First-principles data

According to rSCAN, the (0 0 1) facet of B1 ZnO (d$_{slab}$ = 6.4 Å) (remark: doubtful: it includes the strain energy of another functional's geometry) has a surface energy per unit area of 0.9 J/m².
According to PBE, the As$_\text{Si}$ defect (site 3 of 5) in ordered WGe$_{0.25}$Si$_{1.75}$ in #38 (1 out of 14) has a N(E) within ~0.4 eV of E$_{F}$ of 0.193 states/eV per atom.
According to r2SCAN, the (010) surface of Al3PAsSb in Cm (6.1 Å film) (remark: doubtful: it includes the strain energy of another functional's geometry) has a surface energy per unit area of 0.8 J/m².
At the r²SCAN+rVV10 level, the (0 1 0) facet of ordered Sc$_{0.5}$Al$_{0.5}$N in #33 (d$_{slab}$ = 3.4 Å) shows a surface energy per unit area of 1.9 J/m².
According to SCAN, the H$_\text{i}$ (q = 0) defect in RuCuAl$_{4}$ in #97 (24-atom supercell) (remark: doubtful: the cells may differ in a second way, such as a distortion that only some of them made, so their differences needn't come from the stated change) has a N(E) within ~0.4 eV of E$_{F}$ of 0.335 states/eV per atom.
According to PBE+D3(BJ), a sheet of ZrNCl in R-3m (2 layers) has a CBM effective mass of 0.57 m0.
At the HSE06@PBE level, a two-dimensional (2D) nanosheet of GaSe shows an EA of 3.2 eV.
At the PET-MAD-S 1.6+D3(BJ) (machine-learned potential) level, a two-dimensional (2D) nanosheet of W$_{2}$MoS$_{6}$ in #8 (2 ML) shows a cleaving energy of 0.5 J/m².
According to PBE+D3(BJ), a sheet of NbWTe4 in Cm (1 layer) has a vacuum work function of 4.9 eV.
At the PBE0@PBE level, the (11-20) facet of Ga$_{3}$PAs$_{2}$ in #156 (d$_{slab}$ = 9.9 Å) shows a calculated E$_{gap}$ of 2.1 eV.
At the WC level, the (10-10) surface of TaMoN2 in P-3m1 (7.5 Å film) (remark: doubtful: it includes the strain energy of another functional's geometry) shows a surface energy per unit area of 2.3 J/m².
At the r2SCAN level, C substituting for N in NaNO2 in Imm2 (12.5% C) shows a cell spin magnetic moment of 1 Bohr magnetons and a largest atomic spin magnetic moment of 0.297 Bohr magnetons.
At the PBE level, the V$_\text{Co}$ (q = 0) defect (site 3 of 3) in CoNiAl$_{2}$ in #44 (24-atom supercell) (remark: doubtful) shows a cell spin magnetic moment of 1.422 Bohr magnetons.
As measured, ZnTe (F-43m) has a band gap of 2.26 eV (298 K). According to GLLB-SC, ZnTe has a calculated E$_{gap}$ of 2.0 eV.
At the rSCAN level, Ba$_{3}$SrAl$_{2}$Nb$_{2}$O$_{12}$ in #107 (remark: doubtful) shows a CBM effective mass of 0.44 m0.
According to PBEsol, the (1 1 0) facet of ordered Zr$_{0.5}$Ti$_{0.5}$N in #123 (d$_{slab}$ = 8.8 Å) has a vacuum work function of 2.3 eV.